Computed values

hydrogen–vacancy complex (one H in V_O) in amorphous InGaZnO4 quenched at a rate of 3 K ps⁻¹ (In–H–In bridge in charge state -1, bonds of 1.77 and 2.44 Å, min. H···O separation 2.47 Å) was studied in r2SCAN (remark: a learned potential made the glass; this method's wavenumbers just missed their lab check), where its highest harmonic wavenumber of H equals 1593 cm-1 and its Bader charge of H equals -0.42 e.

Within RPBE, pseudomorphic cobalt on gold (100) (remark: the same calculation in r2SCAN+rVV10 missed its lab check on wetting) is found to have an energy per atom to add monolayer 1 from the unstrained bulk metal (negative if it wets) of 1.23 eV, an energy per atom to add monolayer 2 from the unstrained bulk metal of -0.15 eV, an energy per atom to add monolayer 3 from the unstrained bulk metal of 0.22 eV, a change in surface energy from the first monolayer, against the bulk metal of 2.23 J/m², a binding energy per atom of the first monolayer against free atoms (positive if bound) of 3.13 eV and an energy per atom to bury the first monolayer under the substrate's top layer of -0.78 eV.

P_i in zincblende AsB (q = -1, without phonon-carrier scattering) was studied in r2SCAN + T-matrix and Boltzmann transport (remark: this method missed its lab check on dopants that give free carriers), where its lattice thermal conductivity at 300 K (1e17 defects/cm³) equals 1410 W/(m K), its lattice thermal conductivity at 300 K (1e18 defects/cm³) equals 1120 W/(m K), its lattice thermal conductivity at 300 K (1e19 defects/cm³) equals 445 W/(m K), its lattice thermal conductivity at 300 K (1e20 defects/cm³) equals 128 W/(m K) and its lattice thermal conductivity at 300 K (1e21 defects/cm³) equals 52.7 W/(m K).

A surface O atom (bonded to Si, and to Si of the adsorbate; 0.1 Å above the adsorbate-free surface's top heavy atom) beside the adsorbed product of the step O-SiH(NMe2)2* + H → O-SiH(NMe2)* + HNMe2 (earlier: SiH(NMe2)3 binds at O-H and loses NMe2 as HNMe2) on α-cristobalite SiO2 (101) with silanol number α_OH = 4.9 nm⁻² (single silanols) (adsorbate coverage of 0.61 per nm²) was studied in r2SCAN on r2SCAN+rVV10 geometries (remark: the product may have lower forms), where its Bader charge of O (ground state) equals -1.62 e and its Bader charge of O (with the core hole, counting its charge) equals -0.92 e.

CHCC adsorbed on Al-terminated RuAl(100) was studied in r2SCAN+rVV10//rev-vdW-DF2 (remark: the same calculation in rev-vdW-DF2 missed its lab check), where its formation energy (against CH4(g) and H2(g)) equals 5.52 eV.

Within r2SCAN+rVV10, one Ne atom in hydrogenated amorphous silicon carbonitride (SiCN:H) with 39% H (modelled as Si36N22C28H54) (at one cell's bottleneck, centred 2.17 Å from the nearest atom of the undisturbed glass, closest contact Ne to H 2.28 Å, at the transition state) (remark: the glass is a bond-switching model) is found to have a Bader charge of Ne of -0.03 e, a largest displacement of an atom of the glass of 0.19 Å and a strain energy of the glass of 0.02 eV.

Within rev-vdW-DF2, SiH overlayer on Ir(211) (surface cell area 1.09 nm²) (remark: at best metastable in rev-vdW-DF2; a forced packing, past saturation) is found to have a mean formation energy per adsorbate (16.4 per nm², against SiH4(g) and H2(g)) of -1.10 eV.

gaseous MnCl(CO) (name: carbonylchloromanganese) was studied in ωB97M-V//ωB97X-D3(BJ), where its Mn 3d share of the orbital emptied by vertical ionization equals 43 %, its C 2p share of the orbital emptied by vertical ionization equals 31 %, its O 2p share of the orbital emptied by vertical ionization equals 17 %, its share of the orbital emptied by vertical ionization that lies outside the free atoms' occupied shells equals 5 % and its root-mean-square radius of the orbital emptied by vertical ionization equals 1.6 Å.

P42/nmc tetragonal ZrO2 containing 12.5% yttrium and 12.5% niobium on the metal sites (relaxed lattice parameters and positions (zero stress), one Zr24Y4Nb4O64 SQS, no configurational averaging) was studied in PBEsol (remark: the same calculation in r2SCAN+rVV10 missed its lab check), where its energy relative to the polar Pca21 phase equals -18.3 meV per formula unit.

Within LDA, polar orthorhombic (Pca21) Hf0.5Zr0.5O2 with Lu on 6.25% of the cation sites and Ta on 6.25% of the cation sites (fully relaxed at zero stress, one Hf14Zr14Lu2Ta2O64 special quasirandom structure, uniform switching path that exchanges the polar and spacer layers) (remark: the same calculation in r2SCAN+rVV10 missed its lab check; another path to the same state is lower; real films switch at far lower fields) is found to have an intrinsic coercive field from the path's steepest slope (forward) of 19.5 MV/cm and an intrinsic coercive field from the path's steepest slope (backward) of 19.4 MV/cm.

Within rev-vdW-DF2, the reaction CH3CH* → CH3C* + H* on Rh(111) (remark: not checked against measurements) is found to have a reaction energy (each species adsorbed separately) of -0.79 eV.

Within harmonic transition-state theory on optB88-vdW//rev-vdW-DF2, the elementary step HCO* → CH* + O* at the Al/Ir-terminated (110) surface of IrAl (remark: the same calculation in rev-vdW-DF2 missed its lab check on barriers) is found to have a log10 of the forward rate constant in s⁻¹ (200 °C) of 1.4, a log10 of the forward rate constant in s⁻¹ (300 °C) of 3.4, a log10 of the forward rate constant in s⁻¹ (400 °C) of 4.8 and a log10 of the backward rate constant in s⁻¹ (300 °C, per site at unit coverages) of 2.9.